{"formula": "a-InGaZnO4 model prepared by cooling at 3 K/ps", "case": "Zn atom (bonded to 4 O; 2.91 Å from the defect) (the higher in coupling of 2 such) at an O vacancy holding one H (charge -1; as H on metal; the missing O was bonded to 2 In and 1 Zn; nearest metals Zn at 1.4 Å, Ga at 1.5 Å, In at 2.4 Å, Zn at 2.9 Å and Zn at 3.5 Å)", "xc": "HSE06 on r2SCAN geometries", "remark": "such values missed their lab check; a learned potential made the glass; metals trap two of the electrons, and in HSE06 such forms are almost never as stable as charge +1", "C_Q (e²qQ/h) of ⁶⁷Zn [MHz]": 27.7}
{"formula": "gaseous Ti(OiPr)4", "case": "name: tetraisopropoxotitanium (TTIP)", "xc": "ωB97X-D3(BJ)", "Hirshfeld charge of the titanium atom [e]": 0.60, "least positive Hirshfeld charge on one isopropoxo ligand [e]": -0.16, "most positive Hirshfeld charge on one isopropoxo ligand [e]": -0.15}
{"formula": "titanium trialuminide", "sg": "No. 139", "case": "Ge_Al center, most favorable crystallographically distinct site", "xc": "PBEsol on r2SCAN geometries", "remark": "not checked against measurements", "Ge impurity formation energy, referenced to bulk Ge and bulk Al [eV]": -0.28}
{"formula": "planar-constrained hexagonal h-ZnO with 16.7% of the cations replaced by Na and 16.7% by Al", "case": "zero external stress, random alloy modelled by one Zn32Na8Al8O48 SQS", "xc": "r2SCAN+rVV10", "effective coordination number of Zn": 4.3, "average bond distance of Zn to its bonded neighbors [Å]": 2.021, "effective coordination number of Na": 4.9, "average bond distance of Na to its bonded neighbors [Å]": 2.204, "effective coordination number of Al": 4.4, "average bond distance of Al to its bonded neighbors [Å]": 1.852}
{"formula": "YCo2B2 (yttrium cobalt boride)", "sg": "No. 139", "case": "relaxed using the r2SCAN functional", "xc": "GGA-PBEsol", "ρ₀λ product along a (constant mean free path approximation) [×10⁻¹⁶ Ω m²]": 18.6, "ρ₀λ product along c (constant mean free path approximation) [×10⁻¹⁶ Ω m²]": 9.70, "resistivity-mean free path product ρλ in the constant-λ approximation (from the orientationally averaged conductivity) [×10⁻¹⁶ Ω m²]": 14.2}
{"formula": "reaction ZrCl(NH2)2(g) → Zr(NH2)2(g) + Cl(g)", "xc": "ωB97M-V//ωB97X-D3(BJ)", "remark": "not checked against measurements; a ground state's spin is unsure; spin-contaminated", "bond dissociation energy at 0 K [eV]": 5.48}
{"formula": "gas-phase reaction ZnMe2 → ZnMe + Me", "xc": "a collision-limit estimate on CCSD(T)//PBE0-D3(BJ)", "remark": "not checked against measurements", "upper-bound log10 k(p→∞) at 200 °C, with k in s⁻¹": -17.6, "upper-bound log10 k(p→∞) at 300 °C, with k in s⁻¹": -11.4, "upper-bound log10 k(p→∞) at 400 °C, with k in s⁻¹": -7.1}
{"formula": "N2 adsorbed on Al-terminated Al3Ta(110)", "xc": "rev-vdW-DF2", "minimum bond length from adsorbed-species nitrogen to surface aluminum [Å]": 1.98, "minimum bond length from adsorbed-species nitrogen to surface tantalum [Å]": 2.23, "internal N-N bond length of the adsorbate [Å]": 1.46}
{"formula": "Al(Me-amd)(CH3)2 adsorption on the Al/Ni-terminated (110) surface of NiAl", "case": "Me-amd: N,N'-dimethylacetamidinate", "xc": "optB88-vdW//rev-vdW-DF2", "remark": "the same calculation in rev-vdW-DF2 missed its lab check on binding energies", "harmonic Gibbs free energy of adsorption at 10 Pa and 200 °C [eV]": 0.23, "harmonic Gibbs free energy of adsorption at 10 Pa and 300 °C [eV]": 0.57, "harmonic Gibbs free energy of adsorption at 10 Pa and 400 °C [eV]": 0.91}
{"formula": "gaseous Ir(EtCp)(cod)", "case": "cod: 1,5-cyclooctadiene", "xc": "ωB97X-D3(BJ)", "total dipole moment [D]": 1.19}
{"formula": "Mo8O23", "sg": "P2/c", "xc": "rev-vdW-DF2", "remark": "its phonons are doubtful", "maximum phonon frequency without non-analytical term correction (NAC) [1/cm]": 994, "zero-point energy [eV atom⁻¹]": 0.072, "molar vibrational entropy at 298 K (per mole of formula units) [J/(mol K)]": 583.1}
{"formula": "SiF4 adsorbed on Si(100)-(2×1), with one OH and one H on each dimer, and every OH on the same side of the row", "case": "coverage 0.85 per nm², intact", "xc": "r2SCAN+rVV10", "shortest H···F hydrogen-bond distance (surface O-H donor) [Å]": 2.08, "maximum adsorption-induced Si–F bond length change [Å]": 0.010}
{"formula": "2H-aluminum nitride", "case": "O_i center, charge -1, spin 1/2, about Cs symmetry, nucleus: Al with 4 N at 1.91 to 1.96 Å and 1 O at 1.95 Å, 1.91 Å from the atom with the most spin, mean of 2 alike", "xc": "r2SCAN on HSE06 geometries", "remark": "this charge is never the stable one", "²⁷Al quadrupolar coupling constant [MHz]": -5.33, "integrated spin magnetization in the atom's Voronoi volume [electrons]": -0.002}
{"formula": "amorphous indium gallium zinc oxide with an atomic ratio of In:Ga:Zn = 3:1:2", "case": "O atom (bonded to 2 Ga and 1 Zn; 3.29 Å from the defect) at an O vacancy (charge 0; the missing O was bonded to 2 In and 1 Ga; nearest metals In at 1.7 Å, In at 2.3 Å, Ga at 2.4 Å, Ga at 3.1 Å and Zn at 3.5 Å)", "xc": "r²SCAN", "remark": "such values missed their lab check; a learned potential made the glass; it may ionize in a larger cell", "C_Q(¹⁷O) [MHz]": 5.66, "asymmetry η_Q of the quadrupole coupling tensor": 0.26}
{"formula": "pseudomorphic Pt on bare WC(0001), ending in W", "xc": "RPBE", "remark": "the same calculation in r2SCAN+rVV10 missed its lab check on wetting", "ΔE_f (ML 1) per atom vs. unstrained bulk metal, negative for wetting [eV]": -1.08, "layer-resolved formation energy per atom, ML 2, relative to unstrained bulk metal [eV]": -0.21, "layer-resolved formation energy per atom, ML 3, relative to unstrained bulk metal [eV]": 0.26, "formation energy of the first monolayer per unit area, from the bulk metal and the bare substrate [J/m²]": -2.37, "first-layer binding energy per atom with respect to isolated gas-phase atoms (positive if bound) [eV]": 5.91}
{"formula": "formation of the I⁺ fragment ion from gaseous VI2⁺ by neutral loss of VI", "xc": "ωB97M-V//ωB97X-D3(BJ)", "remark": "not checked against measurements; includes a large, rough spin-orbit shift", "energy change on dissociation at 0 K [eV]": 4.72}
{"formula": "amorphous indium gallium zinc oxide with an atomic ratio of In:Ga:Zn = 5:1:3", "case": "O atom (bonded to 3 In; 3.06 Å from the defect) at interstitial H (charge +1; as a hydroxyl; nearest metals In at 2.5 Å, In at 2.7 Å, Zn at 2.8 Å, In at 2.9 Å and In at 3.0 Å)", "xc": "r²SCAN", "remark": "not checked against measurements; a learned potential made the glass; without the cell's charged background, about 0.2 eV higher per unit of positive charge; with the core hole its sign may differ", "ΔE_B(O 1s, initial state) with respect to the pristine-film O average [eV]": 0.00, "initial-state contribution to the O 1s binding energy shift, referenced to the same atom with no defect present [eV]": 0.04}
{"formula": "the gas-phase reaction TaMe5 + NH3 → TaMe4(NH2) + CH4", "xc": "CCSD(T)//PBE0-D3(BJ)", "remark": "not checked against measurements; the barrier from the reactants' complex may be much higher", "ΔH‡ (298 K), one step, relative to separated reactants [kJ/mol]": 33.2}
{"formula": "wurtzite gallium nitride", "case": "F_i center, charge 0, spin 1/2, about Cs symmetry, nucleus: Ga with 4 N at 1.96 to 1.97 Å, 2.63 Å from the atom with the most spin", "xc": "r2SCAN on HSE06 geometries", "remark": "this charge is never the stable one", "⁶⁹Ga quadrupole coupling constant [MHz]": 4.28, "integrated spin magnetization in the atom's Voronoi volume [electrons]": -0.002}
{"formula": "clean tungsten (110) surface", "case": "HfCl4 adsorbed on a full inhibitor layer of acetylacetone (enol) (bound by Hacac → C5H7O2* + ½ H2; 2.7 per nm²), A = 1.48 nm², P = 10 Pa", "xc": "transition-state theory on r2SCAN+rVV10", "remark": "not checked against measurements; with estimated vibrations", "log10 of the equilibrium fractional coverage by the intact molecule at 250 °C, ignoring reactions": -9.5}
{"formula": "adsorbate-free Ru(0001)", "case": "band of the S-C stretch of CH2 bonded to C and S (mixed with the skeletal bend at Ru bonded to 9 Ru and S; one mode per cell) at the reacting site after the step EtSH → SEt* + H* (EtSH dissociates at a bond to H), 1.0 nm² supercell", "xc": "GGA-PBEsol", "remark": "not checked against measurements; the product may have lower forms", "IR band intensity per simulation cell (electric field along the surface normal) [km/mol]": 1.9}
{"formula": "polar orthorhombic (Pca21) HfO2 with Al on 12.5% of the cation sites and compensating vacancies on 3.12% of the O sites, with the dopants filling adjacent cation planes in turn, normal to the polar phase's a axis", "case": "stress-free, Hf28Al4O62 cell, uniform polarization reversal with the polar and spacer layers swapping roles", "xc": "HSE06 on r2SCAN+rVV10 geometries", "calculated VBM–CBM gap (at the transition state) [eV]": 5.84}
{"formula": "Li and Al co-doped wurtzite ZnO (8.33% and 8.33% of cation sites, respectively)", "case": "zero external stress, random alloy modelled by one Zn40Li4Al4O48 SQS", "xc": "HSE06", "remark": "the same calculation in r2SCAN+rVV10 missed its lab check", "high-frequency dielectric constant perpendicular to the c axis": 3.53, "optical dielectric constant along the c-axis": 3.59}
{"formula": "Ti3O (titanium oxide)", "sg": "No. 163", "case": "relaxed using the r2SCAN functional", "xc": "r²SCAN", "average Fermi velocity [×10⁵ m/s]": 1.68}
{"formula": "gaseous GaMe", "case": "name: methylgallium", "xc": "CCSD(T)//ωB97X-D3(BJ)", "remark": "not checked against measurements", "adiabatic ionization energy (AIE) [eV]": 7.89}
{"formula": "Mo adatom on Si-terminated A15 Mo3Si(110)", "case": "bulk-terminated, minimum-surface-energy termination", "xc": "RPBE", "remark": "not checked against measurements; uses lower magnetic states in which it wasn't relaxed", "effective formation energy E_f,eff at T = 300 °C, referenced to the stoichiometric bulk [eV]": 1.17}
{"formula": "gas-phase reaction [PbMe2]2 → 2 PbMe2", "xc": "a collision-limit estimate on ωB97M-V//PBE0-D3(BJ)", "remark": "not checked against measurements", "upper-bound log10 k(p→∞) at 200 °C, with k in s⁻¹": 12.6}
{"formula": "O vacancy in the vicinity of the a-SiO2/a-HfO2 interface", "case": "0.8 Å into the amorphous SiO2 from interface 1, total charge +2, reaction: H in the O vacancy + H on a nearby anion → the vacancy + H2", "xc": "HSE06 + transition-state theory with a kT/h prefactor", "remark": "one path at one site in one model; an end point may not be fully relaxed; may include a change elsewhere in the stack; more than one step, with one saddle converged; the products have a lower arrangement; not checked against measurements", "log10 k_−1 (k_−1 in s⁻¹, reverse step, ZPE-corrected) at 125 °C": -1.2, "log10 k_−1 (k_−1 in s⁻¹, reverse step, ZPE-corrected) at 400 °C": 4.8}
{"formula": "TiN(111) capped by 1 ML O in the next-layer N positions, with one in three O bearing H", "case": "reaction O-H* + Ru(tmm)(CO)3 → O-Ru(CO)3(tmm·H)* (Ru(tmm)(CO)3 = tricarbonyl(trimethylenemethane)ruthenium) at a full inhibitor layer of trimethoxy(propyl)silane (bound by Si(nPr)(OMe)3 + H* → SiC5H13O2* + CH4O; 1.8 per nm²), less one molecule per cell,, A = 1.62 nm², P = 10 Pa", "xc": "transition-state theory on optB88-vdW//r2SCAN+rVV10", "remark": "not checked against measurements; from a constrained structure, not a true saddle; the product can fall back, so it assumes a further step that takes 1 s; with estimated vibrations", "log10 of the net rate per site in s⁻¹ at 150 °C, ignoring competing reactions": -3.8, "log10 of the net rate per site in s⁻¹ at 250 °C, ignoring competing reactions": -5.7, "log10 of the net rate per site in s⁻¹ at 350 °C, ignoring competing reactions": -7.0}
{"formula": "amorphous indium gallium zinc oxide with an atomic ratio of In:Ga:Zn = 2:1:1", "case": "O atom (bonded to 3 In and 1 Ga; 3.49 Å from the defect) at an O vacancy (charge 0; the missing O was bonded to 2 In and 1 Ga; nearest metals Ga at 1.6 Å, In at 1.7 Å, In at 2.2 Å, Zn at 3.8 Å and In at 3.9 Å)", "xc": "r²SCAN", "remark": "such values missed their lab check; a learned potential made the glass", "C_Q(¹⁷O) [MHz]": 2.74, "asymmetry η_Q of the quadrupole coupling tensor": 0.49}
{"formula": "aqueous equilibrium [HfF4(H2O)2] + F⁻ ⇌ [HfF5(H2O)2]⁻", "xc": "LC-ωPBE-D3(BJ)/SMD//B3LYP-D4 with no outer waters", "remark": "the same calculation in ωB97M-V/SMD missed its lab check; the method's mean absolute error on like measurements is 8.8 log units", "log10 of the association constant at 25 °C": 13.4}
{"formula": "CoSi2", "sg": "Fm-3m", "case": "Ta on Si's site", "xc": "LAK + defect scattering theory", "remark": "not checked against measurements", "dρ_0/dc (c → 0) [μΩ cm per at.%]": 10.4}